## O(2×2)/Ru(0001) surface with hcp-site O at 1/4 ML coverage, Cl atom (in Cl4Mo; bonded to Mo, and to Ru of the surface; one of 3 alike) of reacted MoCl5 (split into Cl4Mo (on Ru) and Cl (on Ru)), coverage 0.99 per nm²
PBEsol ΔSCF on r²SCAN+rVV10 geometries results
remark: its lab check passed, but had no case like this; other products may be lower
Cl 2p3/2 core-level binding energy relative to EF (calibrated against one experimental peak): 198.62 eV

## hydroxylated (-111) face of monoclinic-phase HfO2 bearing 2.3 terminal and 2.3 bridging OH groups per square nanometer, Cl atom (bonded to Si, and to Hf of the surface) of intact adsorbed SiMe3Cl, coverage 0.76 per nm²
HSE06 ΔSCF on r²SCAN+rVV10 geometries results
remark: its lab check passed, but had no case like this; at best metastable, as a reacted form is lower
chlorine 2p3/2 ionisation energy referred to the adsorbate-free surface's vacuum level after calibration against a single measured line: 205.26 eV

## α-cristobalite SiO2(101) surface with 2.4 OSi(CH3)3 and 2.4 OH groups per nm², Cl atom (in BCl2; bonded to B; one of 2 alike) of reacted BCl3 (split into CH3BCl2 (with CH3 from the slab, with no bond to the surface) and Cl (on Si)), coverage 0.61 per nm²
PBEsol ΔSCF on r²SCAN+rVV10 geometries results
remark: its lab check passed, but had no case like this; one of several forms of this termination; other products may be lower
chlorine 2p3/2 ionisation energy referred to the adsorbate-free surface's vacuum level after calibration against a single measured line: 205.05 eV

## hydroxylated α-Al2O3(0001), with 15.3 bridging OH per nm², Cl atom (in Cl2Ti; bonded to Ti; one of 2 alike) of the adsorbed product of the step O-H* + O-TiCl3* → (O)2TiCl2* + HCl (earlier: TiCl4 binds at O-H and loses Cl as HCl), coverage 0.73 per nm²
PBEsol ΔSCF on r²SCAN+rVV10 geometries results
remark: its lab check passed, but had no case like this; the product may have lower forms
chlorine 2p3/2 ionisation energy referred to the adsorbate-free surface's vacuum level after calibration against a single measured line: 202.35 eV

## bare Mo(110), Cl atom (bonded to 3 Mo of the surface; one of 2 alike) of reacted AlCl3 (split into AlCl (on Mo) and 2 × Cl (on Mo)), coverage 0.89 per nm²
r²SCAN ΔSCF on r²SCAN+rVV10 geometries results
remark: its lab check passed, but had no case like this; other products may be lower
Cl 2p3/2 core-level binding energy relative to EF (calibrated against one experimental peak): 199.42 eV

## adsorbate-free (111) surface of CoSi2 with Si/Co/Si as its top three atomic layers, Cl atom (in CH3Cl2Si; bonded to Si, and to Si of the surface) of reacted SiMeCl3 (split into CH3Cl2Si (on Co and Si) and Cl (on Co and Si)), coverage 0.91 per nm²
PBEsol ΔSCF on r²SCAN+rVV10 geometries results
remark: its lab check passed, but had no case like this; other products may be lower
Cl 2p3/2 core-level binding energy relative to EF (calibrated against one experimental peak): 199.04 eV

## clean (100) surface of silicon with p(2×2) ordering of buckled dimers, Cl atom (bonded to Si) of intact adsorbed SiMe2Cl2, coverage 0.85 per nm²
PBEsol ΔSCF on r²SCAN+rVV10 geometries results
remark: its lab check passed, but had no case like this; at best metastable, as a reacted form is lower
chlorine 2p3/2 ionisation energy referred to the adsorbate-free surface's vacuum level after calibration against a single measured line: 205.61 eV

## adsorbate-free β-Si3N4(0001), Cl atom (in ClH2Si; bonded to Si, and to Si of the surface) of reacted SiH2Cl2 (split into ClH2Si (on N and Si) and Cl (on Si)), coverage 0.67 per nm²
HSE06 ΔSCF on r²SCAN+rVV10 geometries results
remark: its lab check passed, but had no case like this; the surface is metastable, as it has a lower form; other products may be lower
chlorine 2p3/2 ionisation energy referred to the adsorbate-free surface's vacuum level after calibration against a single measured line: 206.53 eV

## bare NiSi(010), in the setting Pnma, whose b is the shortest axis, Cl atom (bonded to Si of the surface) of reacted BCl3 (split into BCl2 (on Ni and Si) and Cl (on Si)), coverage 0.89 per nm²
r²SCAN ΔSCF on r²SCAN+rVV10 geometries results
remark: its lab check passed, but had no case like this; the thin slab distorts; the surface is metastable, as it has a lower form; other products may be lower
Cl 2p3/2 core-level binding energy relative to EF (calibrated against one experimental peak): 198.45 eV

## bare RuAl(110), Cl atom (bonded to Al and 2 Ru of the surface) of adsorbed atomic Cl, coverage 1.00 per nm²
PBEsol ΔSCF on r²SCAN+rVV10 geometries results
remark: its lab check passed, but had no case like this
Cl 2p3/2 core-level binding energy relative to EF (calibrated against one experimental peak): 198.95 eV

## clean (111) surface of copper, Cl atom (bonded to Mo, and to 2 Cu of the surface) of intact adsorbed MoO2Cl2, coverage 1.14 per nm²
PBEsol ΔSCF on r²SCAN+rVV10 geometries results
remark: its lab check passed, but had no case like this; partly dissociated, with a bond stretched by over 18%; at best metastable, as a reacted form is lower
Cl 2p3/2 core-level binding energy relative to EF (calibrated against one experimental peak): 198.26 eV

## bare Ir(111), Cl atom (bonded to Mo, and to Ir of the surface; Cl-Mo 2.41 Å, Cl-surface Ir 2.39 Å; one of 2 alike) of intact adsorbed MoCl5, coverage 0.98 per nm²
r²SCAN ΔSCF on r²SCAN+rVV10 geometries results
remark: its lab check passed, but had no case like this; may be in another magnetic state
Cl 2p3/2 core-level binding energy relative to EF (calibrated against one experimental peak): 198.11 eV